r²SCAN predicts that La2PH3 (P-3m1) has an electron density of states mass of 0.94 m_e, an effective density of conduction states at 300 K of 2.3e+19 per cm³, a distance to the next conduction band of 1.32 eV, a hole mass of 1.1 m_e, a hole density of states mass of 2.9 m_e and an effective density of valence states at 300 K of 1.2e+20 per cm³.
r2SCAN+rVV10 predicts that C₁₁H₁₄ClN₃O (P2₁) has an electron density of states mass of 4.0 m_e, an effective density of conduction states at 300 K of 2e+20 per cm³, a distance to the next conduction band of 0.00 eV, a hole mass of 6.1 m_e, a hole density of states mass of 10 m_e and an effective density of valence states at 300 K of 8.3e+20 per cm³.
r2SCAN+rVV10 predicts that Ra₃PuSe₇ (Imm2) has an electron density of states mass of 16 m_e, an effective density of conduction states at 300 K of 1.6e+21 per cm³, a distance to the next conduction band of its spin of 0.07 eV, a hole mass of 1.8 m_e, a hole density of states mass of 1.9 m_e and an effective density of valence states at 300 K of 6.7e+19 per cm³.
r²SCAN predicts that Ba4CaF10 (I4/m) has an electron density of states mass of 0.55 m_e, an effective density of conduction states at 300 K of 1e+19 per cm³, a distance to the next conduction band of 0.48 eV, a hole mass of 11 m_e, a hole density of states mass of 20 m_e and an effective density of valence states at 300 K of 2.3e+21 per cm³.
r2SCAN+rVV10 gives Cs₂PbGeBr₆ (Fm3̄m) an electron density of states mass of 0.80 m_e, an effective density of conduction states at 300 K of 1.8e+19 per cm³, a distance to the next conduction band of 0.00 eV, a hole mass of 0.12 m_e, a hole density of states mass of 0.11 m_e and an effective density of valence states at 300 K of 9.3e+17 per cm³.
r²SCAN gives Sr₂Fe₂OS₂F₂ (I4/mmm) an electron density of states mass of 11 m_e, an effective density of conduction states at 300 K of 8.9e+20 per cm³, a distance to the next conduction band of its spin of 0.58 eV, a hole mass of 5.2 m_e, a hole density of states mass of 6.4 m_e and an effective density of valence states at 300 K of 4e+20 per cm³.
r2SCAN+U predicts that NdMn3V4O12 (R-3) has an electron density of states mass of 3.5 m_e, an effective density of conduction states at 300 K of 1.6e+20 per cm³, a distance to the next conduction band of its spin of 0.00 eV, a distance to the conduction bottom of the other spin of 1.19 eV, a hole mass of 7.9 m_e and a hole density of states mass of 11 m_e.
r²SCAN predicts that K₂BaPu₃O₁₂ (P1̄) has an electron density of states mass of 6.4 m_e, an effective density of conduction states at 300 K of 4e+20 per cm³, a distance to the next conduction band of its spin of 0.03 eV, a distance to the conduction bottom of the other spin of 0.06 eV, a hole mass of 15 m_e and a hole density of states mass of 10 m_e.
r²SCAN predicts that Na₃NdTb₂S₆ (C2/m) has an electron density of states mass of 1.4 m_e, an effective density of conduction states at 300 K of 4e+19 per cm³, a distance to the next conduction band of 0.39 eV, a hole mass of 1.3 m_e, a hole density of states mass of 2.9 m_e and an effective density of valence states at 300 K of 1.2e+20 per cm³.
r2SCAN+rVV10 predicts that Tb₇MnI₁₂ (R3̄) has an electron density of states mass of 5.7 m_e, an effective density of conduction states at 300 K of 3.4e+20 per cm³, a distance to the next conduction band of its spin of 0.08 eV, a hole mass of 3.4 m_e, a hole density of states mass of 7.7 m_e and an effective density of valence states at 300 K of 5.3e+20 per cm³.
r2SCAN+U predicts that RbK₂CoO₄ (I4̄2m) has an electron density of states mass of 9.8 m_e, an effective density of conduction states at 300 K of 7.7e+20 per cm³, a distance to the next conduction band of its spin of 0.00 eV, a hole density of states mass of 35 m_e, an effective density of valence states at 300 K of 5.2e+21 per cm³ and a distance to the next valence band of its spin of 0.00 eV.
r2SCAN+rVV10 gives C₂₈H₂₆N₄O₆ (P1̄) an electron density of states mass of 5.1 m_e, an effective density of conduction states at 300 K of 2.9e+20 per cm³, a distance to the next conduction band of 0.53 eV, a hole mass of 4.0 m_e, a hole density of states mass of 7.3 m_e and an effective density of valence states at 300 K of 4.9e+20 per cm³.
r2SCAN+rVV10 gives Rb₂PdBr₂Cl₂ (Cmmm) an electron density of states mass of 1.5 m_e, an effective density of conduction states at 300 K of 4.7e+19 per cm³, a distance to the next conduction band of 3.89 eV, a hole mass of 5.2 m_e, a hole density of states mass of 5.9 m_e and an effective density of valence states at 300 K of 3.6e+20 per cm³.
r²SCAN gives Ca7H12Br2 (P-6) an electron density of states mass of 4.1 m_e, an effective density of conduction states at 300 K of 2.1e+20 per cm³, a distance to the next conduction band of 0.09 eV, a hole mass of 3.7 m_e, a hole density of states mass of 8.3 m_e and an effective density of valence states at 300 K of 6e+20 per cm³.
r²SCAN predicts that KLi2Sb3S6 (C2/m) has an electron density of states mass of 0.57 m_e, an effective density of conduction states at 300 K of 1.1e+19 per cm³, a distance to the next conduction band of 0.75 eV, a hole mass of 0.95 m_e, a hole density of states mass of 2.7 m_e and an effective density of valence states at 300 K of 1.1e+20 per cm³.
r2SCAN+rVV10 predicts that NaPb₂YBr₈ (P2/m) has an electron density of states mass of 1.9 m_e, an effective density of conduction states at 300 K of 6.5e+19 per cm³, a distance to the next conduction band of 0.05 eV, a hole mass of 1.3 m_e, a hole density of states mass of 2.4 m_e and an effective density of valence states at 300 K of 9.1e+19 per cm³.
r2SCAN+rVV10 predicts that Sc(HCO₂)₃ (R3̄c) has an electron density of states mass of 5.9 m_e, an effective density of conduction states at 300 K of 3.6e+20 per cm³, a distance to the next conduction band of 0.00 eV, a hole mass of 3.0 m_e, a hole density of states mass of 8.2 m_e and an effective density of valence states at 300 K of 5.9e+20 per cm³.
r²SCAN gives Ag₂PbF₄ (I4₁/amd) an electron density of states mass of 7.9 m_e, an effective density of conduction states at 300 K of 5.5e+20 per cm³, a distance to the next conduction band of 1.07 eV, a hole mass of 5.2 m_e, a hole density of states mass of 5.6 m_e and an effective density of valence states at 300 K of 3.3e+20 per cm³.
r2SCAN+rVV10 predicts that C₁₇H₁₃FO₂ (P1̄) has an electron density of states mass of 5.3 m_e, an effective density of conduction states at 300 K of 3.1e+20 per cm³, a distance to the next conduction band of 0.02 eV, a hole mass of 5.5 m_e, a hole density of states mass of 6.5 m_e and an effective density of valence states at 300 K of 4.2e+20 per cm³.
r2SCAN+U gives TlCaVF₆ (Imma) an electron density of states mass of 15 m_e, an effective density of conduction states at 300 K of 1.4e+21 per cm³, a distance to the next conduction band of its spin of 0.00 eV, a distance to the conduction bottom of the other spin of 1.20 eV, a hole mass of 7.2 m_e and a hole density of states mass of 5.9 m_e.
r²SCAN gives BaW₂O₄(PO₄)₂ (P2₁/c) an electron density of states mass of 12 m_e, an effective density of conduction states at 300 K of 1e+21 per cm³, a distance to the next conduction band of 0.00 eV, a hole mass of 15 m_e, a hole density of states mass of 17 m_e and an effective density of valence states at 300 K of 1.7e+21 per cm³.
r²SCAN predicts that colquiriite-type LiSrGaF₆ has an electron density of states mass of 0.59 m_e, an effective density of conduction states at 300 K of 1.1e+19 per cm³, a distance to the next conduction band of 1.16 eV, a hole mass of 21 m_e, a hole density of states mass of 36 m_e and an effective density of valence states at 300 K of 5.4e+21 per cm³.
r²SCAN gives Ag₂ZnGeSe₄ (I4̄) an electron density of states mass of 0.10 m_e, an effective density of conduction states at 300 K of 8e+17 per cm³, a distance to the next conduction band of 1.86 eV, a hole mass of 0.59 m_e, a hole density of states mass of 0.73 m_e and an effective density of valence states at 300 K of 1.6e+19 per cm³.
r²SCAN predicts that RbNa₂AsO₄ (I4̄2m) has an electron density of states mass of 0.45 m_e, an effective density of conduction states at 300 K of 7.5e+18 per cm³, a distance to the next conduction band of 3.49 eV, a hole mass of 6.9 m_e, a hole density of states mass of 15 m_e and an effective density of valence states at 300 K of 1.5e+21 per cm³.